Computed values

Task: estimate the LAK on r2SCAN geometries result for a Ga atom (bonded to 5 O; 2.97 Å from the defect) at interstitial H (charge +1; as a hydroxyl; nearest metals Ga at 2.3 Å, Ga at 2.5 Å, Ga at 2.6 Å, Ga at 3.0 Å and Ga at 3.2 Å) in amorphous indium-gallium oxide (1:5 In:Ga) (remark: such values missed their lab check; a learned potential made the glass).
Answer: ⁷¹Ga QCC (C_Q) -5.7 MHz

Task: estimate the r²SCAN result for a Ga atom (bonded to 4 O; 3.89 Å from the defect) at interstitial H (charge -1; as H on metal; nearest metals Zn at 1.7 Å, Zn at 1.8 Å, Zn at 1.9 Å, Zn at 2.6 Å and Zn at 3.3 Å) in amorphous gallium-zinc oxide (1:2 Ga:Zn) (remark: such values missed their lab check; a learned potential made the glass; usually not the lowest form at this charge; the sign means little, as η is near 1).
Answer: ⁷¹Ga QCC (C_Q) 11.7 MHz and η_Q 0.92